First-principles data

We ran r2SCAN+rVV10 on a Pca2_1 HfO$_{2}$ (100) slab in vacuum (4 cation layers) (bare slab, in-plane cell relaxed, areas taken before relaxation, polar axis [001]) (remark: not checked against measurements; the film left that phase as it relaxed, and what it became depends on the search) and found that its mean Bader charge of the cations in cation layer 1, counted inward from the surface and averaged over the two faces is 2.60 e and its mean Bader charge of the cations in cation layer 2, counted inward from the surface and averaged over the two faces is 2.64 e.

We ran r2SCAN+rVV10 on a free-standing (111) film of 5 cation layers cut from monoclinic (P21/c) ZrO2 (with 4 HF taken up on each face per 49 Å² cell) (remark: not checked against measurements) and found that its mean Bader charge of the cations in cation layer 1, counted inward from the surface and averaged over the two faces is 2.72 e, its mean Bader charge of the cations in cation layer 2, counted inward from the surface and averaged over the two faces is 2.67 e and its mean Bader charge of the cations in cation layer 3, counted inward from the surface and averaged over the two faces is 2.67 e.